Calculated properties

With MACE-MPA-0 (machine-learned potential), we obtain for a (001)-oriented Mg2O4Si surface (Fddd, no. 70) (10.8 Å film) a surface energy of 1.1 J/m².
With r²SCAN, we obtain for a (100)-oriented RhW surface (Pmma, no. 51) (11.0 Å film) a mean distance to the nearest neighbour of 2.650 Å, a distance between the film's outermost nuclei of 8.848 Å and a shortest distance between two atoms of 2.618 Å.
With r²SCAN, we obtain for the (10-11) surface of ZrMn6Ge6 (P6/mmm) (11.5 Å film) (remark: doubtful) a surface energy of 1.5 J/m².
Calculations on Nb substituting for Ta in TiTa2B4 (Immm) (1 in 10) with r²SCAN yield a lattice constant a of 3.100 Å, a lattice constant b of 3.270 Å, a lattice constant c of 13.94 Å, a mean distance from the doped site to its 7 nearest neighbours of 2.405 Å and a change in volume per atom of 0.102 %.
Calculations on the (10-10) surface of Hf3Pd2In3 (P-62m) (6.4 Å film) with AM05 (remark: doubtful: it includes the strain energy of another functional's geometry) yield a surface energy of 1.9 J/m².
Calculations on AlHf4N2Zn (P-6m2, no. 187) with r²SCAN yield a density of states within about 0.4 eV of the Fermi level of 0.294 states/eV per atom.
Calculations on Mn substituting for Co (next to 5 Si and 3 V) in VCo2Si3 (R3m) (1 in 8) with AM05 yield a density of states within about 0.4 eV of the Fermi level of 0.640 states/eV per atom.
With PET-OMAD-S (machine-learned potential), we obtain for CMgNb2 (Cm, no. 8) a bulk modulus of 115 GPa.
Calculations on a (100)-oriented Al5BaNiPt surface (Imm2, no. 44) (6.2 Å film) with PBEsol yield a work function of 3.8 eV.
With PBEsol+DMFT, we obtain for the point defect Nb_Mg in antifluorite CMg2 (1 in 32) a largest lasting moment of a d shell in the paramagnet of 1.107 μB and a largest instantaneous moment of a d shell of 1.949 μB.
Calculations on the point defect Se_P in MgPSr3 (Pm-3m, no. 221) (1 in 8) with r2SCAN+SOC (remark: doubtful) yield a substitution energy of -1.3 eV.
Calculations on a neutral Cu-on-Zr antisite (16-fold site) in ZrCu3 (C2/m) (36-atom cell) with HSE06 yield a density of states within about 0.4 eV of the Fermi level of 0.610 states/eV per atom.